{"formula": "monoclinic Sr3La2Sb4", "sg": "Pc, #7", "xc": "r2SCAN", "formation energy [eV/atom]": -1.4}
{"formula": "triclinic TiW2O7", "sg": "P-1, #2", "xc": "r2SCAN+U+rVV10", "formation energy [eV/atom]": -2.5}
{"formula": "monoclinic As2TeSe2", "sg": "P2_1/c, #14", "xc": "r2SCAN+D4", "formation energy [eV/atom]": -0.1}
{"formula": "tetragonal Sr2CoSe4", "sg": "P4/nmm, #129", "xc": "r2SCAN", "formation energy [eV/atom]": -1.3}
{"formula": "Ga4O3", "sg": "C2/m", "xc": "r2SCAN", "formation energy [eV/atom]": -1.4}
{"formula": "triclinic SrTaCu2As3", "sg": "P1, #1", "xc": "r2SCAN", "formation energy [eV/atom]": -0.6}
{"formula": "tetragonal YRh2Hg", "sg": "P4/mmm, #123", "xc": "r2SCAN+rVV10", "formation energy [eV/atom]": -0.6}
{"formula": "orthorhombic Sr2SbF", "sg": "Cmce, #64", "xc": "r2SCAN", "formation energy [eV/atom]": -2.3}